Computed values

clean Cu(100), surface Cu atom (bonded to 8 Cu, and to N of the adsorbate; 0.1 Å above the adsorbate-free surface's top heavy atom) beside intact adsorbed pyridine, coverage 0.99 per nm²
functional: RPBE ΔSCF on r²SCAN+rVV10 geometries
remark: its lab check passed, but had no case like this
core-level Cu 2p3/2 binding energy (from the Fermi level, calibrated to one measured line): 932.57 eV
core-level Cu 2p3/2 binding-energy shift (relative to the substrate's own line): -0.24 eV